At the HSE06 on r²SCAN geometries level, a Zn atom (neighbours O at 1.88, 1.92, 2.06 and 2.08 Å; nearest metal Zn at 3.03 Å; 2.51 Å from the defect) at interstitial H (charge +1; as a hydroxyl; nearest metals Zn at 2.5 Å, Ga at 2.5 Å, In at 2.6 Å, In at 3.4 Å and In at 3.4 Å) in InGaZnO$_4$ in the amorphous phase (remark: such values missed their lab check; a learned potential made the glass) shows a C_Q(⁶⁷Zn) of -31.1 MHz and a quadrupolar asymmetry parameter η$_Q$ of 0.53.